Calculations on NiZnP2O7 (P-1) with r2SCAN+U yield an average phonon frequency of the Zn atoms of 160 cm^-1, an average phonon frequency of the Ni atoms of 215 cm^-1, an average phonon frequency of the P atoms of 646 cm^-1 and an average phonon frequency of the O atoms of 534 cm^-1. With r2SCAN+U+rVV10, we obtain for C2H14CuF8N2O4V2 (P-1) an average phonon frequency of the F atoms of 290 cm^-1. With r2SCAN+rVV10, we obtain for BaCaMgSbP (Cmc21) an average phonon frequency of the Ba atoms of 83 cm^-1, an average phonon frequency of the Ca atoms of 165 cm^-1, an average phonon frequency of the Mg atoms of 230 cm^-1, an average phonon frequency of the Sb atoms of 104 cm^-1 and an average phonon frequency of the P atoms of 214 cm^-1. With r2SCAN meta-GGA, we obtain for sodium titanium phosphate (R-3c) an average phonon frequency of the Na atoms of 161 cm^-1, an average phonon frequency of the Ti atoms of 327 cm^-1, an average phonon frequency of the P atoms of 644 cm^-1 and an average phonon frequency of the O atoms of 504 cm^-1. Calculations on CaCu3Ru4O12 (Im-3) with r2SCAN meta-GGA yield an average phonon frequency of the Ca atoms of 162 cm^-1, an average phonon frequency of the Cu atoms of 235 cm^-1, an average phonon frequency of the Ru atoms of 241 cm^-1 and an average phonon frequency of the O atoms of 435 cm^-1. Calculations on NiTm2BaO5 (Immm) with r2SCAN+U yield an average phonon frequency of the Ba atoms of 99 cm^-1, an average phonon frequency of the Tm atoms of 142 cm^-1, an average phonon frequency of the Ni atoms of 240 cm^-1 and an average phonon frequency of the O atoms of 386 cm^-1. With r2SCAN+rVV10, we obtain for Al2SrTe4 (P4/nbm) an average phonon frequency of the Sr atoms of 87 cm^-1, an average phonon frequency of the Al atoms of 279 cm^-1 and an average phonon frequency of the Te atoms of 99 cm^-1. Calculations on half-Heusler TaCoSn (F-43m) with r2SCAN meta-GGA yield an average phonon frequency of the Ta atoms of 139 cm^-1, an average phonon frequency of the Co atoms of 247 cm^-1 and an average phonon frequency of the Sn atoms of 168 cm^-1. Calculations on Sr2Ga2SiO7 (P21) with r2SCAN meta-GGA yield an average phonon frequency of the Sr atoms of 134 cm^-1, an average phonon frequency of the Ga atoms of 254 cm^-1, an average phonon frequency of the Si atoms of 587 cm^-1 and an average phonon frequency of the O atoms of 464 cm^-1. Calculations on La3ONSe2 (C2/m) with r2SCAN meta-GGA yield an average phonon frequency of the La atoms of 126 cm^-1, an average phonon frequency of the O atoms of 328 cm^-1, an average phonon frequency of the N atoms of 413 cm^-1 and an average phonon frequency of the Se atoms of 121 cm^-1. With r2SCAN+rVV10, we obtain for InAlSe2 (I4/mcm) an average phonon frequency of the In atoms of 77 cm^-1, an average phonon frequency of the Al atoms of 316 cm^-1 and an average phonon frequency of the Se atoms of 140 cm^-1. With r2SCAN+U, we obtain for Cr4CoZnO8 (F-43m) an average phonon frequency of the Zn atoms of 191 cm^-1, an average phonon frequency of the Co atoms of 216 cm^-1, an average phonon frequency of the Cr atoms of 325 cm^-1 and an average phonon frequency of the O atoms of 494 cm^-1. With r2SCAN+rVV10, we obtain for RbTbZnTe3 (Cmcm) an average phonon frequency of the Rb atoms of 68 cm^-1, an average phonon frequency of the Tb atoms of 93 cm^-1, an average phonon frequency of the Zn atoms of 127 cm^-1 and an average phonon frequency of the Te atoms of 100 cm^-1. Calculations on barium bromoiodide (Pnma) with r2SCAN+rVV10 yield an average phonon frequency of the Ba atoms of 78 cm^-1, an average phonon frequency of the I atoms of 68 cm^-1 and an average phonon frequency of the Br atoms of 99 cm^-1. With r2SCAN meta-GGA, we obtain for PdGdP (P6_3/mmc) an average phonon frequency of the Gd atoms of 96 cm^-1, an average phonon frequency of the Pd atoms of 123 cm^-1 and an average phonon frequency of the P atoms of 252 cm^-1. Calculations on Au2NiGeO4 (P2/m) with r2SCAN+U yield an average phonon frequency of the Ni atoms of 241 cm^-1, an average phonon frequency of the Au atoms of 105 cm^-1, an average phonon frequency of the Ge atoms of 267 cm^-1 and an average phonon frequency of the O atoms of 485 cm^-1. With r2SCAN meta-GGA, we obtain for ErLiGe (P-62m) an average phonon frequency ⟨ω⟩ of 204 cm^-1, a Debye temp. (from avg. phonon frequency) of 392 K, a largest gap in the phonon spectrum of 117 cm^-1, an E_ZPE of 38.0 meV/atom and a specific heat at constant volume at 298 K of 0.274 J/(g K). With r2SCAN meta-GGA, we obtain for Ag3NaS2 (Fd-3m) an average phonon frequency of the Na atoms of 147 cm^-1, an average phonon frequency of the Ag atoms of 72 cm^-1 and an average phonon frequency of the S atoms of 209 cm^-1. Calculations on Cr3La2O12 (Fddd) with r2SCAN meta-GGA yield an average phonon frequency of the La atoms of 128 cm^-1, an average phonon frequency of the Cr atoms of 450 cm^-1 and an average phonon frequency of the O atoms of 422 cm^-1. With r2SCAN meta-GGA, we obtain for Cu2O(SeO3) (P213) an average phonon frequency of the Cu atoms of 198 cm^-1, an average phonon frequency of the Se atoms of 252 cm^-1 and an average phonon frequency of the O atoms of 431 cm^-1. Calculations on TaFeLaCaO6 (Pc) with r2SCAN+U yield an average phonon frequency of the Ca atoms of 196 cm^-1, an average phonon frequency of the La atoms of 130 cm^-1, an average phonon frequency of the Fe atoms of 207 cm^-1, an average phonon frequency of the Ta atoms of 179 cm^-1 and an average phonon frequency of the O atoms of 402 cm^-1. With r2SCAN meta-GGA, we obtain for rubidium perrhenate (I4_1/a) an average phonon frequency of the Rb atoms of 81 cm^-1, an average phonon frequency of the Re atoms of 188 cm^-1 and an average phonon frequency of the O atoms of 453 cm^-1. With r2SCAN meta-GGA, we obtain for iridium trifluoride (Fd-3m) an average phonon frequency of the Ir atoms of 181 cm^-1 and an average phonon frequency of the F atoms of 367 cm^-1. Calculations on scandium(III) sulfide (P-3m1) with r2SCAN+rVV10 yield an average phonon frequency of the Sc atoms of 213 cm^-1 and an average phonon frequency of the S atoms of 242 cm^-1.